amorphous MoO$_3$ with 4.1 OH/nm² (model of the native oxide on Mo), reaction [C4H9O3P]H* + HfCl4 → [C4H9O3P]HfCl3* + HCl at a full inhibitor layer of butylphosphonic acid (bound by BuPO3H2 + OH* → PC4H10O3* + H2O; 3.4 per nm²), less one molecule per cell,, supercell area of 1.46 nm² by rev-vdW-DF2//r2SCAN+rVV10 (remark: not checked against measurements; a structure isn't fully relaxed; one patch of a glass that a learned potential made; the reference layer relaxed to a lower form) => energy of the separated products relative to the separated reactants -0.92 eV
am-InGaZnO$_4$ with a surface OH concentration of 6.9 per nm², surface O atom (bonded to Zn and Ga, and to Si of the adsorbate; 0.4 Å below the adsorbate-free surface's top heavy atom) beside reacted SiH(NMe2)3 (split into C6H18N3Si (on O) and H (on Ga)), surface concentration Γ = 0.86 nm⁻² by PBEsol ΔSCF on r2SCAN+rVV10 geometries (remark: its lab check passed, but had no case like this; one small patch, and a learned potential made the glass; the surface is metastable, as it has a lower form; other products may be lower) => E$_B$(O 1s) (adsorbate-free surface E$_{vac}$ = 0, calibrated to one experimental line) 536.06 eV, oxygen 1s core-electron binding energy shift (ΔCEBE) from the same level in the substrate 1.42 eV
an extra Zn atom in amorphous silicon oxycarbide with 9% C and no H, Fermi level at mid-gap by HSE06 on r2SCAN geometries (remark: not checked against measurements; the glass is a bond-switching model; no lower charge was tried) => minimum-energy charge state q 0.00 e
gas-phase reaction SiMe3(NMe2) + HF → SiMe2F(NMe2) + CH4 by transition-state theory on r2SCAN-D4//PBE0-D3(BJ) (remark: not checked against measurements; the barrier from the reactants' complex may be much higher) => lg(k′/s⁻¹) at 200 °C and 100 Pa coreactant partial pressure, pseudo-first-order -10.3, lg(k′/s⁻¹) at 300 °C and 100 Pa coreactant partial pressure, pseudo-first-order -8.1, lg(k′/s⁻¹) at 400 °C and 100 Pa coreactant partial pressure, pseudo-first-order -6.6
(101)-oriented α-cristobalite SiO$_2$ with a single-silanol surface concentration of 4.9 × 10¹⁴ cm⁻², Hf atom (in C12H15HfO; bonded to O and 10 C, and to O of the surface) of the adsorbed product of the step O-Hf(MeCp)2(OMe)* + H2O + H2O → O-Hf(MeCp)2(OH)* + MeOH + H2O (earlier: Hf(MeCp)2Me(OMe) binds at O-H and loses Me as CH4), surface concentration Γ = 0.61 nm⁻² by HSE06 ΔSCF on r2SCAN+rVV10 geometries (remark: not checked against measurements; the product may have lower forms; less sure for a transition metal in a compound) => core-level Hf 4f7/2 binding-energy shift (relative to Hf bonded to O and 11 C in gaseous Hf(MeCp)2Me(OMe)) 1.15 eV
the gas-phase dissociative ionization e⁻ + n-C3F7OCH3 → n-C3F7 + OCH3⁺ (rearranged) + 2 e⁻, parent molecule: heptafluoropropyl methyl ether by r2SCAN-D4//ωB97X-D3(BJ) => thermochemical threshold at 0 K 11.35 eV
amorphous In-Zn oxide (In:Zn = 5:1), O atom (bonded to 4 In; 3.07 Å from the defect) at interstitial H (charge +1; as a hydroxyl; nearest metals In at 2.5 Å, In at 2.7 Å, In at 2.8 Å, In at 2.8 Å and In at 2.9 Å) by HSE06 on r2SCAN geometries (remark: such values missed their lab check; a learned potential made the glass) => NQCC C_Q for ¹⁷O -2.34 MHz
(-111)-oriented monoclinic HfO$_2$ after surface hydroxylation (2.3 × 10¹⁴ terminal and 2.3 × 10¹⁴ bridging OH groups/cm²), surface Hf atom (bonded to 6 O, and to O of the adsorbate; 1.9 Å below the adsorbate-free surface's top heavy atom; one of 2 alike) beside the adsorbed product of the step Mo(CO)6 → Mo(CO)5* + CO, surface concentration Γ = 0.76 nm⁻² by PBEsol ΔSCF on r2SCAN+rVV10 geometries (remark: its lab check passed, but had no case like this; its calibration, in a metal, may not carry over; the product may have lower forms; less sure for a transition metal in a compound) => E$_B$(Hf 4f7/2) (adsorbate-free surface E$_{vac}$ = 0, calibrated to one experimental line) 21.14 eV